Calculated properties

Calculations on the (100) surface of NbCoGe (space group Pnma) (9.4 Å film) with hybrid DFT (HSE06) (remark: doubtful: it includes the strain energy of another functional's geometry) yield a surface energy γ of 2.86 J m⁻².

Calculations on a lutetium atom occupying a manganese lattice site in MnB (space group No. 63) (Lu doping level: 8.33%) with hybrid DFT (HSE06) yield an average DOS within approximately ±0.4 eV of the Fermi level of 0.329 states/eV per atom, an electron spin polarization in an energy window around E$_{F}$ of -20.82 %, a net μ$_{spin}$ per cell of 35.77 Bohr magnetons and a largest on-site spin moment of 3.571 Bohr magnetons.